First-principles data

RPBE//rev-vdW-DF2 run on reaction Ru(MeCp)* + O* → Ru* + cyclo[C(CH3)(O)CHCHCHCH]* on Ru(0001) (remark: this method puts whole depositions too far uphill) finished: reaction energy (each species adsorbed separately) = 1.94 eV
RPBE//rev-vdW-DF2 run on the reaction SiH4* + Cl* → SiH3* + HCl* on Cu(111) (remark: not checked against measurements) finished: reaction energy (each species adsorbed separately) = 0.28 eV
rev-vdW-DF2//r2SCAN+rVV10 run on amorphous TiO2 with 4.1 OH per nm², reaction O-H* + HfCp(OMe)3 → O-Hf(OMe)3* + CpH (HfCp(OMe)3 = (cyclopentadienyl)trimethoxohafnium), 1.46 nm² cell (remark: not checked against measurements; one patch of a glass that a learned potential made) finished: reaction energy (from the separated reactants to the adsorbed products) = -1.45 eV, reaction energy (from the separated reactants to the separated products) = -1.14 eV, desorption energy of the gaseous product = 0.32 eV
r2SCAN on r2SCAN+rVV10 geometries run on amorphous phase of ZrO₂, reaction Zr-O + H2O → Zr-OH + H-O of one molecule with one Zr-O bond, at one 2.02 Å bond picked as typical, with the attacked Zr bonded to 7 O, and the leaving O to 3 Zr at angles of 107° and 145° to the bond (remark: the same calculation in r2SCAN+rVV10 missed its lab check on reaction energies; a learned potential made the glass; other bonds change too; the search is unsure in glasses with a metal; the attacked bond doesn't fully break) finished: reaction energy (from the free gas and the empty glass, negative if favourable) = 0.65 eV
RPBE//rev-vdW-DF2 run on elementary step cyclo[CH(CH₃)CH₂CH₂CH₂CH₂]* → cyclo[C(CH₃)CH₂CH₂CH₂CH₂]* + H* on the Rh(211) surface (remark: not checked against measurements) finished: reaction energy (each species adsorbed separately) = 0.01 eV
r2SCAN+rVV10 run on amorphous HfO₂ with no terminating surface groups, reaction BuSH → SBu* + H* (by S-H scission; BuSH = butanethiol), 1.19 nm² cell (remark: not checked against measurements; one patch of a glass that a learned potential made) finished: reaction energy (from the separated reactants to the adsorbed products, with the surface annealed) = -2.28 eV
RPBE//rev-vdW-DF2 run on elementary step CH₃C(O)₂CHC(CH₂)O* + * → CH₃C(O)₂CHC(CH)O* + H* on Mo(110) (remark: not checked against measurements) finished: reaction energy (each species adsorbed separately) = -0.23 eV
rev-vdW-DF2//r2SCAN+rVV10 run on Si(110) with a monolayer of F (one on each outermost Si atom), etch step (*Si)(*SiF)2SiF + H(g) → (*SiF)2SiHF + *Si• (H• breaking the Si-Si back bond), 1.25 nm² cell (remark: not checked against measurements) finished: reaction energy (from the separated reactants to the product) = -1.05 eV
HSE06-D3(BJ)//r2SCAN+rVV10 run on a-InGaZnO₄ surface, OH coverage 6.9 nm⁻², reaction O-H* + O-SiH(NMe2)2* → (O)2SiH(NMe2)* + HNMe2 (later ligand exchange; following O-H* + SiH(NMe2)3 → O-SiH(NMe2)2* + HNMe2; the grafted Si is bonded to one O of the surface), 1.16 nm² cell (remark: not checked against measurements; one patch of a glass that a learned potential made) finished: reaction energy (to the separated products, at the best site found) = 0.19 eV
HSE06-D3(BJ)//r2SCAN+rVV10 run on a-Si₃N₄ surface bearing 4.3 NH₂ groups and 4.3 NH groups per nm², reaction N-H* + Ru(EtCp)(dmpd) → N-Ru(EtCp)* + Hdmpd (Ru(EtCp)(dmpd) = (2,4-dimethylpentadienyl)(ethylcyclopentadienyl)ruthenium) at a full inhibitor layer of acetic acid (bound by AcOH + NH2* → C2H3O2* + NH3; 4.3 per nm²), less one molecule per cell,, 1.16 nm² cell (remark: not checked against measurements; its edge-sharing tetrahedra may be unusually reactive; one patch of a glass that a learned potential made; the slab has a lower form) finished: reaction energy (from the separated reactants to the adsorbed products) = 1.20 eV, reaction energy (from the separated reactants to the separated products) = 1.78 eV
rev-vdW-DF2 run on CH₂N(ads) → HCN(ads) + H(ads) on NiAl(110) with mixed Al/Ni termination (remark: not checked against measurements) finished: reaction energy (each species adsorbed separately) = 0.47 eV
optB88-vdW//rev-vdW-DF2 run on CH₃CH₂CH* → CH₃CH₂C* + H* on the N-terminated ε-TaN(10-11) surface (remark: not checked against measurements) finished: reaction energy (each species adsorbed separately) = -0.75 eV
PBE0-D3(BJ) on r2SCAN+rVV10 geometries run on a-SiCN:H with 39 at.% H (modeled as Si₃₆N₂₂C₂₈H₅₄), reaction Si-C + H2 → Si-H + H-C of one molecule with one Si-C bond, at one 1.89 Å bond picked as typical, with the attacked Si bonded to 1 N and 3 C, and the leaving C to 4 Si at angles of 89°, 104° and 132° to the bond (remark: the same calculation in r2SCAN+rVV10 missed its lab check on reaction energies; the glass is a bond-switching model) finished: reaction energy (from the free gas and the empty glass, negative if favourable) = 1.75 eV
optB88-vdW//rev-vdW-DF2 run on TiNBr₂(ads) → TiNBr(ads) + Br(ads) on TiN(100) with mixed N/Ti termination (remark: this method puts whole depositions too far uphill) finished: reaction energy (each species adsorbed separately) = 1.08 eV
rev-vdW-DF2 run on reaction Mo((CH3)3CN)* → MoN* + CH3C(CH3)CH3* on Mo/N-terminated β-Mo2N(001) (remark: this method puts whole depositions too far uphill; the program warned about an electronic state) finished: reaction energy (each species adsorbed separately) = 0.03 eV
optB88-vdW//rev-vdW-DF2 run on reaction CH₃(a) → CH₂(a) + H(a) on PtSi(011), Si termination, b < a < c axis convention (remark: not checked against measurements) finished: reaction energy (each species adsorbed separately) = 0.90 eV
rev-vdW-DF2 run on reaction RhF6* + Si* → RhF5* + SiF* on Si-terminated MnP-type RhSi(011) (axes b < a < c) (remark: this method puts whole depositions too far uphill) finished: reaction energy (each species adsorbed separately) = -2.44 eV
RPBE//rev-vdW-DF2 run on reaction Sc(acac)* + H* → Sc* + Hacac* on Sc/Si-terminated ScSi(010) (axes c < a < b), Hacac: acetylacetone (enol), acac: acetylacetonate (remark: this method puts whole depositions too far uphill; the program warned about an electronic state) finished: reaction energy (each species adsorbed separately) = 3.29 eV
RPBE//r2SCAN+rVV10 run on clean iridium (111) surface, reaction OMe* + H* → MeOH (ligand's removal by adsorbed hydrogen; following MeOH → OMe* + H*), 1.02 nm² cell (remark: not checked against measurements) finished: reaction energy (to the separated products) = -0.49 eV, reaction energy (to the adsorbed products, before desorption) = -0.47 eV, desorption energy of the gaseous product = -0.02 eV
rev-vdW-DF2//r2SCAN+rVV10 run on clean (110) surface of tungsten, reaction Hf(MeCp)2Me(OMe) → Hf(MeCp)2(OMe)* + Me* (Hf(MeCp)2Me(OMe) = methoxo(methyl)bis(methylcyclopentadienyl)hafnium) at a full inhibitor layer of (dimethylamino)trimethylsilane (bound by SiMe3(NMe2) → SiC5H14N* + ½ H2; 2.0 per nm²), less one molecule per cell,, 1.48 nm² cell (remark: not checked against measurements) finished: reaction energy (from the separated reactants to the adsorbed products) = -1.67 eV
RPBE//r2SCAN+rVV10 run on otherwise clean Si₀.₅Ge₀.₅(001)-(2×1) strained to the Si lattice constant (−2.0%), reaction SiH2CH3* → SiH(CH3)* + H* (decomposition of an adsorbed fragment; the group's H moves to a surface Si atom that is three or more bonds from its site, and its Si atom bonds to a surface Ge atom that is two bonds from its site) at the two atoms of one dimer (Si-SiH2CH3 and Si-H), 2.36 nm² cell (remark: not checked against measurements; a state with two lone dangling bonds may have a lower, spin-polarized form; one random arrangement of the alloy) finished: reaction energy = 0.24 eV
HSE06-D3(BJ)//r2SCAN+rVV10 run on α-Al₂O₃(0001), hydroxylated, 15.3 bridging OH groups/nm², reaction O-H* + O-AlMe2* → (O)2AlMe* + CH4 (later ligand exchange; following O-H* + AlMe3 → O-AlMe2* + CH4; the grafted Al is bonded to one O and one OH of the surface), 1.37 nm² cell (remark: not checked against measurements) finished: reaction energy (to the separated products) = -0.98 eV, reaction energy (to the adsorbed products, before desorption) = -1.18 eV, desorption energy of the gaseous product = 0.21 eV
RPBE//rev-vdW-DF2 run on the reaction Al(CH3)3I* → Al(CH3)3* + I* on Al-terminated γ-TiAl(110) (remark: this method puts whole depositions too far uphill) finished: reaction energy (each species adsorbed separately) = -0.07 eV
optB88-vdW//rev-vdW-DF2 run on surface reaction Al(N(CH₃)₃)_ad → Al_ad + N(CH₃)₃_ad on the (111) facet of Ni (remark: this method puts whole depositions too far uphill) finished: reaction energy (each species adsorbed separately) = 0.28 eV